DFT results

At the DFT (r2SCAN) level, Ti6MoZn5 (Cmmm) shows a CIE L* of 78, a CIELAB a* (+ red, − green) of 0.00, a CIE b* of -1 and a C* (CIELAB color) of 1.